Computed values

- Ga8Te3Se4S in Pm, neutral Te-site vacancy (site 3 of 3), supercell size: 32 atoms, reference: pure elements: r²SCAN+D3(BJ) formation energy 2.75 eV
- SiGeS4 in I41/a: vdW-DF volume 23.6 Å³/atom
- Ba4SbBiO in I4mm, Te atom occupying a Sb lattice site, on 1 of 5 sublattice sites: r²SCAN+D4 calculated widest gap near the Fermi level 0.984 eV, calculated gap between filled and empty levels 0.000 eV
- Al4CO4 in Cmc21: evGW@r²SCAN calculated widest gap near the Fermi level 6.528 eV, calculated gap between filled and empty levels 6.528 eV